First-principles data

CsTaMoSe₂S₂ [Pmm2, no. 25] by HSE06 → calculated energy gap 1.8 eV
Rb₆W₂O₉ [I4/m, no. 87] by r2SCAN → calculated energy gap 2.1 eV
KBa₃InAs₂Te₂ [P2/m, no. 10] by HSE06 → calculated energy gap 1.5 eV
aluminium carbide [R3̄c, no. 167] by HSE06 → calculated energy gap 1.2 eV; vs measured: Al4C3 (R-3m): band gap = 2.0 eV (approximate value)
Na₄Sn₃GeP₄ [R3m, no. 160] by HSE06 → calculated energy gap 1.0 eV
Mg3Zn11O14 [P3] by HSE06 → calculated energy gap 3.0 eV
beryllium telluride [P4₂/mnm, no. 136] by HSE06 with spin-orbit coupling → calculated energy gap 2.3 eV; vs measured: BeTe (zinc blende, F-43m): band gap = 2.8 eV (300 K, indirect, optical reflection)
CuAl₃O₆ [P1̄, no. 2] by r2SCAN → calculated energy gap 1.3 eV
Sc3AsS3 [Pm-3m] by r2SCAN → calculated energy gap 0.1 eV
Ag₃₂AsO₁₆N₁₅S₈ [P1, no. 1] by r2SCANh → calculated energy gap 1.8 eV
Ga₂SeS [C2/c, no. 15] by HSE06 → calculated energy gap 1.9 eV
CaMg₄Bi₂Te₂ [P3̄m1, no. 164] by HSE06 → calculated energy gap 1.7 eV